Computed values

At the the study of doping limits (r²SCAN, against HSE06's band edges) level, AgCdGaTe₃ (Cm, No. 8) shows a n-type doping limit below the conduction-band bottom of 0.04 eV and a p-type doping limit above the valence-band top of -0.07 eV.

At the the study of doping limits (r²SCAN+rVV10, against HSE06's band edges) level, GaAlAsP (R3m, No. 160) shows a n-type doping limit below the conduction-band bottom of -0.209 eV and a p-type doping limit above the valence-band top of -0.41 eV.

At the the study of doping limits (r²SCAN, against HSE06's band edges) level, LiCuIn₂Se₄ (I-4, No. 82) shows a n-type doping limit below the conduction-band bottom of 0.08 eV and a p-type doping limit above the valence-band top of 0.24 eV.

According to the study of doping limits (r²SCAN+rVV10, against HSE06's band edges), KBiP₂S₆ (P2₁, No. 4) has a n-type doping limit below the conduction-band bottom of 0.92 eV.

At the the study of doping limits (r²SCAN+rVV10, against HSE06's band edges) level, Sr4PI5 (C2/m) shows a n-type doping limit below the conduction-band bottom of -0.85 eV, a p-type doping limit above the valence-band top of 0.70 eV and a lower doping limit of -0.85 eV.

At the the study of doping limits (r²SCAN, against HSE06's band edges) level, Li2WO4-IV (C2/c) shows a n-type doping limit below the conduction-band bottom of 0.59 eV and a p-type doping limit above the valence-band top of 1.81 eV.

According to the study of doping limits (r²SCAN, against HSE06's band edges), Mg2ZnO3 (Cmcm) has a n-type doping limit below the conduction-band bottom of -0.23 eV and a p-type doping limit above the valence-band top of 0.01 eV.

According to the study of doping limits (r²SCAN+rVV10, against HSE06's band edges), ordered MgTe₀.₇₅S₀.₂₅ (Pmm2, No. 25) has a n-type doping limit below the conduction-band bottom of -0.47 eV, a p-type doping limit above the valence-band top of 0.14 eV and a lower doping limit of -0.47 eV.

At the the study of doping limits (r²SCAN+rVV10, against HSE06's band edges) level, Cd3TeSe2 (Cc) shows a n-type doping limit below the conduction-band bottom of -0.683 eV and a p-type doping limit above the valence-band top of -0.09 eV.

At the the study of doping limits (r²SCAN, against HSE06's band edges) level, Na₃GaS₃ (P2₁/c, No. 14) shows a n-type doping limit below the conduction-band bottom of 0.88 eV and a p-type doping limit above the valence-band top of 0.87 eV.

According to the study of doping limits (r²SCAN, against HSE06's band edges), Sr2OTe (P4/nmm) has a n-type doping limit below the conduction-band bottom of -0.909 eV and a p-type doping limit above the valence-band top of -0.04 eV.

According to the study of doping limits (r²SCAN+rVV10, against HSE06's band edges), Sr₃GeS₄ (Pmn2₁, No. 31) has a n-type doping limit below the conduction-band bottom of 1.38 eV, a p-type doping limit above the valence-band top of 0.28 eV and a higher doping limit of 1.38 eV.

According to the study of doping limits (r²SCAN+rVV10, against HSE06's band edges), Ba₂ZnP₂ (Ibam, No. 72) has a n-type doping limit below the conduction-band bottom of 0.069 eV and a p-type doping limit above the valence-band top of -0.17 eV.

At the the study of doping limits (r²SCAN+rVV10, against HSE06's band edges) level, CuInTeS (I2₁2₁2₁, No. 24) shows a n-type doping limit below the conduction-band bottom of 0.02 eV and a p-type doping limit above the valence-band top of -0.29 eV.

According to the study of doping limits (r²SCAN, against HSE06's band edges), SrMgSi (Pnma) has a n-type doping limit below the conduction-band bottom of -0.59 eV and a p-type doping limit above the valence-band top of -0.65 eV.

According to the study of doping limits (r²SCAN, against HSE06's band edges), Pt2Sc2O7 (Fd-3m) has a n-type doping limit below the conduction-band bottom of 0.68 eV and a p-type doping limit above the valence-band top of 0.14 eV.